Computed values

compound  case  theory  remark  result
(2×1)-reconstructed Si0.5Ge0.5(100) with each dimer atom capped by a single H  surface Si atom (bonded to H, Si and Ge, and to Si of the adsorbate; 0.1 Å above the adsorbate-free surface's top heavy atom) beside reacted SiH2 (inserted into a surface Ge-Si bond), 0.82 nm⁻² coverage  r2SCAN on r2SCAN+rVV10 geometries  one random arrangement of the alloy; other products may be lower  atoms-in-molecules (AIM) charge on Si in the ground state 0.73 e; atoms-in-molecules (AIM) charge on Si with the core vacancy present and its charge counted -0.55 e
substitutional Ta_Hf defect at the (010) 180° domain wall of Pca2_1 HfO2  no sign change of the tetragonal X2⁻ mode, polar layers in register, net charge +1, defect at fractional position (0, 0, 0) of the nonpolar parent, wall area 53 Å² per defect, wall migration by the shift-inside path (O stays in its cation tetrahedron)  LDA on r2SCAN+rVV10 geometries  not checked against measurements  pristine-wall migration barrier for the same area of wall 0.191 eV
shorted MIM capacitor with W(110) electrodes and a tetragonal (P42/nmc) Hf0.5Zr0.5O2(100) dielectric  8 cation planes thick, ordered alloy, clamped to the polar phase's lattice, pseudocubic indices, fourfold axis in the plane along the polar phase's long axis, bcc W strained to fit the film, abrupt single-domain model  HSE06 band edges on the r2SCAN+rVV10 line-up  this method missed its lab check  conduction band offset from the electrode Fermi level, mean of both interfaces 1.60 eV; hole barrier height averaged over both interfaces 4.39 eV
(001)-oriented CoSi–Cl–CoSi sandwich with B20-structure leads and 7.8 interlayer atoms per nm²  listed in order from bottom to top, close-packed rows aligned in plane  LDA + Landauer transport  the same calculation in r2SCAN missed its lab check on sharp joins of pure metals; an idealized interface; sensitive to the cell, as the crystal has few channels; its magnetic state is unsure  specific resistance (resistance × area) 61.3 fΩ m²; ⟨R⟩, average electron reflection probability 82.7 %; area-normalised Landauer conductance, G/A 0.01348 ×10¹⁵ S/m²
Be and Sn co-doped wurtzite AlN (8.33% and 8.33% of cation sites, respectively)  fully relaxed Al40Be4Sn4N48 supercell, one special quasi-random structure  hybrid DFT (HSE06)  this method missed its lab check  calculated Eg (counting any defect levels) 3.97 eV
amorphous SiO2 with 4.1 Si-CH3 groups/nm²  HfCl4 adsorbed, lateral cell area: 1.45 nm²  HSE06-D3(BJ)//r2SCAN+rVV10  not checked against measurements; one patch of a glass that a learned potential made; the slab may have a lower form  energy of molecular adsorption, with negative values meaning bound -1.05 eV
cubic strontium titanate  P_O defect  DFT (r2SCAN)  -  dNN(P–O) at q = +5 1.56 Å; off-center distance of the P dopant, charge state +5 0.89 Å; dNN(P–O) at q = +3 1.64 Å; off-center distance of the P dopant, charge state +3 0.75 Å; dNN(P–Ti) at q = -1 2.20 Å; off-center distance of the P dopant, charge state -1 0.23 Å
gas-phase addition Mo((CH3)3CN)2(N(CH3)2)2 + NH3 → Mo((CH3)3CNH)((CH3)3CN)(N(CH3)2)2(NH2)  -  PW6B95-D3(BJ)//ωB97X-D3(BJ)  not checked against measurements  ΔH of reaction at 298 K 27.4 kJ mol⁻¹